DFT results

crystal, symmetry, system, method, result
W2S3Te, C2/m, "sheet, 1 layer", r²SCAN+D3(BJ), mean distance to the nearest neighbour 2.455 Å; height between the outermost atoms 3.498 Å; lattice constant a 3.261 Å; lattice constant b 5.609 Å
ordered Hf0.6Zr0.4C, No. 139, "(110) surface plane, film thickness 4.6 Å", r2SCAN, mean distance to the nearest neighbour 2.202 Å; distance between the film's outermost nuclei 2.245 Å; shortest distance between two atoms 2.177 Å
SrRhSn, P4/nmm, "(100) surface, 11.2 Å film", r2SCAN, mean distance to the nearest neighbour 2.766 Å; distance between the film's outermost nuclei 9.713 Å; shortest distance between two atoms 2.569 Å
CsNaPtAs2, Cmcm, "(100) surface, 13.6 Å film", HSE06, mean distance to the nearest neighbour 2.748 Å; distance between the film's outermost nuclei 12.09 Å; shortest distance between two atoms 2.420 Å
In3Ga2As3Sb2, Imm2, "(100) surface, 8.6 Å film", r2SCAN, mean distance to the nearest neighbour 2.583 Å; distance between the film's outermost nuclei 7.300 Å; shortest distance between two atoms 2.429 Å
Al3IrLa, -, "(100) thin film, thickness ≈ 9 Å, Ga substituted for the outermost Al", PBEsol, mean distance to the nearest neighbour 2.580 Å; height between the outermost atoms 6.724 Å; distance from a replaced site to the nearest atom of the rest of the film 2.462 Å
Ca4Sr3Ba2, No. 12, "(100) surface plane, film thickness 8.3 Å", r2SCAN, mean distance to the nearest neighbour 3.999 Å; distance between the film's outermost nuclei 6.840 Å; shortest distance between two atoms 3.930 Å
Ga2In2Ca, No. 139, "(100) surface plane, film thickness 6.8 Å", r2SCAN, mean distance to the nearest neighbour 2.803 Å; distance between the film's outermost nuclei 5.078 Å; shortest distance between two atoms 2.512 Å
Al2InN3, No. 44, "(010) surface plane, film thickness 14.6 Å", HSE06, mean distance to the nearest neighbour 1.899 Å; distance between the film's outermost nuclei 13.17 Å; shortest distance between two atoms 1.795 Å
AlRu4Ti5, No. 123, "(110) surface plane, film thickness 8.7 Å", r2SCAN, mean distance to the nearest neighbour 2.570 Å; distance between the film's outermost nuclei 6.846 Å; shortest distance between two atoms 2.450 Å
Al4Cu3Ir4Mo, No. 5, "(100) surface plane, film thickness 12.2 Å", r2SCAN, mean distance to the nearest neighbour 2.517 Å; distance between the film's outermost nuclei 10.96 Å; shortest distance between two atoms 2.450 Å
Zr2NaAsTe2, No. 166, "(11-20) surface plane, film thickness 4.0 Å", r2SCAN, mean distance to the nearest neighbour 2.790 Å; distance between the film's outermost nuclei 2.900 Å; shortest distance between two atoms 2.636 Å
MnP-type palladium monosilicide, -, "(110) surface plane, film thickness 4.4 Å", r2SCAN, mean distance to the nearest neighbour 2.350 Å; distance between the film's outermost nuclei 2.826 Å; shortest distance between two atoms 2.323 Å
YLaGe3, No. 63, "(001) surface plane, film thickness 8.0 Å", r2SCAN, mean distance to the nearest neighbour 2.747 Å; distance between the film's outermost nuclei 6.527 Å; shortest distance between two atoms 2.480 Å
ordered CoIn0.2Al0.8, No. 123, "(101) surface plane, film thickness 8.4 Å", r2SCAN, mean distance to the nearest neighbour 2.445 Å; distance between the film's outermost nuclei 7.759 Å; shortest distance between two atoms 2.361 Å
HfMo2O8 (hafnium molybdate), No. 164, "two-dimensional (2D) nanosheet, 2L", r²SCAN+rVV10, mean distance to the nearest neighbour 1.780 Å; height between the outermost atoms 12.77 Å; mean spacing of the layers 5.870 Å